Calculated properties

According to PBEsol, Ag3Al5 (Fmm2) has a bulk elastic modulus of 99 GPa.